DFT results

formula & space group & system & lab value & functional & calculated band gap [eV] \\
\hline
MgBe$_{2}$As$_{2}$ & P$\bar{3}$m1, No. 164 & - & - & LAK & 0.86 \\
Sc3AlN4 & C2/m & - & - & PBEsol & 0.26 \\
ordered Mg$_{2}$Si$_{0.5}$Ge$_{0.5}$ & R$\bar{3}$m, No. 166 & - & - & HSE06 & 0.53 \\
MgCdZnO3 & P3m1 & (11-20) surface, 6.3 Å film & - & PBE & 0.99 \\
Li$_{2}$CdZnP$_{2}$ & R3m, No. 160 & (11$\bar{2}$0) facet, 4.2-Å-thick slab & - & PBE & 1.43 \\
barium disilicide (BaSi$_{2}$) & I4$_{1}$/amd, No. 141 & - & BaSi2 (phase not stated): band gap 1.3 eV (approximate value) & revPBE & 0.00 \\
ordered Hf$_{0.5}$Ti$_{0.5}$O$_{2}$ & P2$_{1}$2$_{1}$2, No. 18 & - & Hf0.5Ti0.5O2 (orthorhombic, Pbcn): optical gap 3.42 eV (film, annealed, indirect allowed transition, XPS Hf:Ti 0.38:0.62, optical absorption) & rVV10 & 2.69 \\
ordered In$_{0.5}$Ga$_{0.5}$Se & P3m1, No. 156 & - & - & PBE+D3(BJ) & 0.32 \\